Sc4Pd3Pt2 intermetallic (C2/m)
functional: r²SCAN
compression modulus: 131 GPa

HgVSbCl6 (P312)
functional: r²SCAN+U+rVV10
average electron effective mass: 6.10 m_e

FeSi2O6 (C2/c)
functional: r²SCAN+U+rVV10
electric field gradient V_zz at Fe: -2.39 ×10²¹ V/m²
asymmetry parameter η of the Fe EFG tensor: 0.37

Cs4IBr3 (Cmmm)
functional: HSE
calculated band gap: 5.1 eV

CsAcHfS4 (P21/m)
functional: r²SCAN+rVV10
calculated lowest direct bandgap: 3.10 eV
calculated band gap with SOC: 3.11 eV

rubidium lithium platinum bromide RbLiPtBr6 (P312)
functional: r²SCAN+rVV10
Rb 4p electron count per atom (filled states): 6.0
occupied Rb 4p band centre relative to the VBM: -9.51 eV
Pt 5d electron count per atom (filled states): 8.2
occupied Pt 5d band centre relative to the VBM: -3.33 eV
Br 4p electron count per atom (filled states): 5.4
occupied Br 4p band centre relative to the VBM: -1.51 eV

Cr2Ni9Pd intermetallic (P4/mmm)
functional: r²SCAN
shortest Cr–Ni distance: 2.49 Å
smallest nickel–nickel separation d_min: 2.50 Å
shortest Ni–Pd distance: 2.52 Å

Cu2Al intermetallic (I4/mmm)
functional: r²SCAN
heat of formation: -0.2 eV per atom
observed: Cu2Al (γ): formation enthalpy = -68.9 kJ/mol

Sc3CSe2 (C2/m)
functional: HSE
calculated band gap: 0.0 eV

GdYS2F2 (P4mm)
functional: r²SCAN
heat of formation: -3.3 eV per atom

La2Mg15Al2 intermetallic (R-3m)
functional: r²SCAN
density of states at the Fermi energy: 0.28 per eV per atom

uranium tin sulfide USn2S4 (Pbam)
functional: r²SCAN+rVV10
c-axis electron effective mass: 2.9 m_e
electron effective mass along [010]: 5.7 m_e
effective electron mass in the a direction: 5.9 m_e

lithium neptunium tin selenide Li2NpSnSe4 (P2/m), 237Np Mössbauer spectroscopy
functional: r²SCAN
isomer shift (IS) at the Np site relative to NpAl2: 3 mm/s

lithium silver cerium bromide LiAgCeBr6 (P-31c)
functional: r²SCAN+rVV10 shifted to the HSE06 gap
ordinary index n_o at 589 nm (E ⊥ c): 2.68
c-axis refractive index at 589 nm: 2.76

YMgPt4Al2 intermetallic (R-3m)
functional: r²SCAN
remark: metallic, and in good metals electrons carry most of the heat
K/G: 2.68
longitudinal elastic wave velocity (v_l): 4.23 km/s
transverse wave speed c_T: 2.11 km/s
average speed of sound: 2.37 km/s
Debye temperature: 274 K
minimum phonon thermal conductivity: 0.71 W m-1 K-1

Au2SbSe (R-3m)
functional: r²SCAN
V/N: 22 Å³/atom